Simulation summary

We ran LDA on bismuth on the tungsten site (Bi_W) in scheelite-type BaWO4 (on 1 of 4 sublattice sites) (remark: doubtful: it includes the strain energy of another functional's geometry) and found that its ΔE_sub is 8.66 eV. We ran r2SCAN+rVV10 on bromine on the oxygen site (Br_O) (2-fold site) in wolframite-type InVO4 (on 1 of 16 sublattice sites) (remark: doubtful: it includes the strain energy of another functional's geometry) and found that its ΔE_sub is 2.98 eV.